## phosphorus substituting for silicon with added hydrogen close to the interface between Si3N4 and Si(001), Si side of interface 1, d = 9.3 Å
HSE06 results
remark: one site in one model; the passivant doesn't stay bonded at the defect; not checked against measurements
defect binding energy (positive if binding is favorable) relative to H_i placed 8.5 Å inside the Si, with the Fermi energy at the VBM of Si: -0.49 eV